compound, symmetry, system, method, remark, "binding energy E_b for n-type limit, E_F = E_c (isolated defects minus complex) [eV]"
diamond cubic Si, #227, Se–vacancy pair (V(Si)–Se(Si)), hybrid DFT (HSE06), the host may rearrange around v_Si(-2), 2.34